DFT results

Compound; Symmetry; Method; Result
SiC: 4H-SiC with 1 O added, and 2 C and 1 Si removed, in charge state +2, structure ad2e36; -; PBEsol; E − E_start -2.94 eV
NaGe2N3; Imm2; r²SCAN; formation enthalpy -0.27 eV/atom